Computed values

With r²SCAN, we obtain for a Ga atom (bonded to 4 O; 3.56 Å from the defect) at an O vacancy (charge +2; the missing O was bonded to 1 In and 3 Zn; nearest metals In at 2.2 Å, Zn at 2.3 Å, Zn at 2.4 Å, Zn at 2.5 Å and Ga at 3.6 Å) in a-InGaZnO4 (low density, 5.24 g/cc) (remark: not checked against measurements; a learned potential made the glass; includes a lasting rearrangement of the glass; without the cell's charged background, about 0.2 eV higher per unit of positive charge; with the core hole its sign may differ) an initial-state gallium 1s core-electron binding energy minus its mean value in the film without defects of 0.22 eV and a ΔEB(Ga 1s, initial state) with respect to the same site in the defect-free cell of 0.21 eV.